Simulation summary

| crystal | symmetry | case | method | remark | result |
|---|---|---|---|---|---|
| SiO₂(101) (α-cristobalite, 4.9 single silanols/nm²) | - | band of the Si-O stretch of OH bonded to Si (mixed with the motion of the slab's own bonds; the higher in wavenumber of 2 such; 2 modes per cell) at the reacting site before the step O-HfCl3* + glycol → O-HfCl2(OCH2CH2OH)* + HCl (earlier: HfCl4 binds at O-H and loses Cl as HCl), A_cell = 1.6 nm² | r2SCAN+rVV10 | such values missed their lab check in r2SCAN+rVV10 | intensity-weighted ⟨ν̃_harm⟩ 983 1/cm; ω_harm (D in place of H) 960 1/cm |
| β-Si₃N₄(0001) functionalized with NH₂ at 6.0/nm² and NH at 6.0/nm² | - | band of the rock of NH2 bonded to Si (mixed with the wag of NH2 bonded to Hf and Si; the higher in wavenumber of 2 such; 2 modes per cell) at the reacting site after the step N-H* + HfBr4 → N-HfBr3* + HBr, A_cell = 1.5 nm² | PBEsol | such values missed their lab check in r2SCAN+rVV10; the product may have lower forms | intensity-weighted ⟨ν̃_harm⟩ 869 1/cm |
| clean Ru(0001) | - | band of the rock of CH3 bonded to O (2 modes per cell) at the reacting site before the step OMe* → O* + CH3* (earlier: OMe is adsorbed alone), A_cell = 1.0 nm² | rev-vdW-DF2 | such values missed their lab check in r2SCAN+rVV10 | intensity-weighted ⟨ν̃_harm⟩ 1118 1/cm |
| clean Ir(111) | - | band of the symmetric Co-C stretch of CH bonded to two C and Co (one mode per cell) at the reacting site after the step CoCp(CO)2 → Co(C5H5)(CO)* + CO*, A_cell = 1.0 nm² | r2SCAN+rVV10 | such values missed their lab check in r2SCAN+rVV10; the product may have lower forms | ω_harm 431 1/cm; ω_harm (D in place of H) 423 1/cm |
| Si(110) with adsorbed H covering the rest of the surface | - | band of the symmetric Si-Cl stretch of Cl bonded to Si (mixed with the Si-Si stretch of Si bonded to three Cl and Si; the higher in wavenumber of 2 such; one mode per cell) at the reacting site after the step SiCl4(g) → SiCl3* + Cl* (at two bonded surface atoms (bare Si and bare Si)), A_cell = 1.3 nm² | rev-vdW-DF2 | the product may have lower forms | ω_harm 509 1/cm |
| amorphous InGaZnO₄ slab bearing 6.9 OH per square nanometer of surface | - | band of the Si-O stretch of O bonded to Ga and Si (mixed with the Ga-O stretch of O bonded to Ga and Si; one mode per cell) at the reacting site before the step O-H* + O-SiMe2(NMe2)* → (O)2SiMe2* + HNMe2 (earlier: SiMe2(NMe2)2 binds at O-H and loses NMe2 as HNMe2), A_cell = 1.2 nm² | PBEsol | such values missed their lab check in r2SCAN+rVV10; one small patch, and a learned potential made the glass | ω_harm 988 1/cm |
| hydroxylated wurtzite ZnO(101̄0) surface with 3.0 terminal OH, 3.0 bridging OH and 3.0 adsorbed H₂O per nm² | - | band of the Zn-O stretch of OH bonded to Zn (4 modes per cell), A_cell = 1.3 nm² | PBEsol | such values missed their lab check in r2SCAN+rVV10 | intensity-weighted ⟨ν̃_harm⟩ 466 1/cm |
| hafnium zirconate | Pc | magnesium–nitrogen defect pair (Mg(Hf)–N(O)), polar orthorhombic phase, Hf and Zr in alternate (001) planes, charge +3, at a 3-fold site of O, C1 symmetry, local vibrational mode: the 2nd highest of 3, an asymmetric O-N-O stretch | RPBE at r2SCAN's lattice | its lab check passed, but had no case like this | harmonic vibrational wavenumber 1197 1/cm |
| H-terminated Ge(100)-(2×1) (one H per dimer atom) | - | band of the C-H stretch of CH2 bonded to C and N (the higher in wavenumber of 2 such; one mode per cell) at the reacting site after the step Ge-H* + Hf(NEtMe)4 → Ge-NEtMe* + HfH(NEtMe)3, A_cell = 1.3 nm² | rev-vdW-DF2 | the product may have lower forms | ω_harm 2907 1/cm |
| 2H-tungsten(IV) selenide | - | oxygen–hydrogen defect pair (O(Se)–Hᵢ), 2H polytype, at the measured lattice, charge 0, C3v symmetry, local vibrational mode: the 3rd highest of 4 | RPBE | - | harmonic wavenumber for a supercell of 72 lattice sites with single-k-point sampling 418 1/cm |
| hydroxyl-terminated monoclinic HfO₂(1̄11) with 2.3 terminal and 2.3 bridged OH per nm² | - | band of the bend of NH bonded to C and Hf (mixed with the symmetric Hf-O stretch of OH bonded to two Hf; skeletal bend at OH bonded to two Hf; the lower in wavenumber of 2 such; one mode per cell) at the reacting site after the step OH* + aniline → NHPh* + H2O, A_cell = 1.3 nm² | rev-vdW-DF2 | such values missed their lab check in r2SCAN+rVV10; the product may have lower forms; less sure, as it couples to atoms that were held | ω_harm 446 1/cm |
| zinc-blende cadmium(II) telluride | - | silver–phosphorus defect pair (Ag(Cd)–P(Te)), charge -1, C3v symmetry, local vibrational mode: the 2nd highest of 2 | HSE06 at r2SCAN's lattice | - | harmonic wavenumber for a supercell of 64 lattice sites with single-k-point sampling 208 1/cm |
| zinc-blende gallium monoarsenide | F4̄3m | silicon–vacancy defect pair (Si(As)–V(As)), charge 0, C1 symmetry, local vibrational mode: the 2nd highest of 3 | PBEsol at r2SCAN's lattice | - | harmonic wavenumber for a supercell of 64 lattice sites with single-k-point sampling 383 1/cm |
| rutile germanium(IV) oxide | P4₂/mnm | nitrogen–hydrogen defect pair (N(O)–Hᵢ), charge +1, Cs symmetry, local vibrational mode: the highest of 3, mainly a stretch of O-H | r2SCAN | rough, as the stretch pulls hard on its neighbours | harmonic vibrational wavenumber 3305 1/cm; harmonic frequency with the defect's H replaced by D 2407 1/cm; ω_harm (¹⁶O→¹⁸O, one O at 0.99 Å from defect H) 3294 1/cm |
| hydroxylated α-Al2O3(0001), with 15.3 bridging OH per nm² | - | band of the antisymmetric Mo-F stretch of F bonded to Mo (3 modes per cell) at the reacting site before the step O-MoF5* + H2O → O-MoF4(OH)* + HF (earlier: MoF6 binds at O-H and loses F as HF), 1.4 nm² cell | rev-vdW-DF2 | such values missed their lab check in r2SCAN+rVV10; less sure, as it couples to atoms that were held | intensity-weighted ⟨ν̃_harm⟩ 596 1/cm |
| 2H-moly disulfide | - | chlorine–hydrogen defect pair (Cl(S)–Hᵢ), 2H polytype, at the measured lattice, charge -1, Cs symmetry, local vibrational mode: the 3rd highest of 4 | HSE06 | - | harmonic wavenumber for a supercell of 72 lattice sites with single-k-point sampling 829 1/cm |
| clean Mo(110) | - | band of the rock of CH3 bonded to C (mixed with the C-C stretch of CH3 bonded to C; the 3rd highest in wavenumber of 8 such; 2 modes per cell) at the reacting site after the step SiH3(NiPr2) → SiH3* + NiPr2*, A_cell = 1.1 nm² | rev-vdW-DF2 | such values missed their lab check in r2SCAN+rVV10; the product may have lower forms | intensity-weighted ⟨ν̃_harm⟩ 916 1/cm |
| bare AlN(10-10) | - | band of the antisymmetric N-C stretch of CH3 bonded to N (one mode per cell) at the reacting site after the step SiMe3(NMe2) → SiMe3* + NMe2*, 0.9 nm² cell | rev-vdW-DF2 | the product may have lower forms | ω_harm 1143 1/cm |
| cubic yttrium sesquioxide | Ia3̄ | aluminum–oxygen defect pair (Al(Y)–Oᵢ), charge +2, C1 symmetry, local vibrational mode: the 2nd highest of 3 | HSE06 at r2SCAN's lattice | its lab check passed, but had no case like this | harmonic vibrational wavenumber 857 1/cm |